Calculated properties

At the r2SCAN level, SrNb (P4/nmm) shows a formation energy of 0.05 eV per atom. At the r2SCAN level, monoclinic SrCoMoN3 (strontium cobalt molybdenum nitride) (No. 14) shows a formation energy of -0.56 eV per atom. According to r2SCAN, cubic intermetallic FeIr2Be(110) surface (No. 225) has a work function of 5.01 eV. At the r2SCAN+rVV10 level, monoclinic As4Te4(140) surface (No. 14) shows an E_surf of 0.22 J m-2. According to r2SCAN, orthorhombic ThFe2SiC (No. 63) has a calculated density of 8.57 g/cc, a formation energy with respect to competing phases of -34 meV/atom, a cohesive energy of 5.94 eV per atom and a density of states at the Fermi level of 0.14 per eV per atom. At the r2SCAN+U level, orthorhombic CuSiO3 (copper metasilicate) (No. 57) shows a bulk modulus of 50 GPa. At the r2SCAN level, tetragonal Lu2Ta3ReRu9Sn5(100) surface (No. 119) shows a work function of 4.30 eV. According to r2SCAN+rVV10, monoclinic ordered Ge0.4Si0.6Se (No. 12) has a formation energy of -0.22 eV per atom. At the r2SCAN level, Nb6Mn6BeSi5 (P-62m) shows a mean atomic volume of 14.3 Å^3/atom. According to r2SCAN+rVV10, orthorhombic WNi3P5 (tungsten nickel phosphide) (No. 31) has a formation energy of -0.45 eV per atom. At the r2SCAN level, cubic Zn4SnGe4As6Te (No. 216) shows a calculated density of 5.39 g/cc, a formation energy with respect to competing phases of 46 meV/atom, a cohesive energy of 2.96 eV per atom and a density of states at the Fermi level of 0.00 per eV per atom. According to r2SCAN, Be2Si (Fm-3m) has a mean atomic volume of 12.3 Å^3/atom. At the r2SCAN+rVV10 level, tetragonal YAl3S6 (yttrium aluminum sulfide) (No. 141) shows a calculated density of 2.96 g/cc, a formation energy with respect to competing phases of 110 meV/atom and a cohesive energy of 4.85 eV per atom. At the r2SCAN+rVV10 level, monoclinic NbVO4F2 (No. 14) shows a calculated density of 3.36 g/cc, a formation energy with respect to competing phases of 36 meV/atom and a cohesive energy of 5.98 eV per atom. According to r2SCAN+U, tetragonal LiCa2Cu4FeO8 (No. 115) has a mean atomic volume of 10.7 Å^3/atom. According to r2SCAN, the (10-1) surface of Y3FeNi (C2/m) has a work function of 2.71 eV.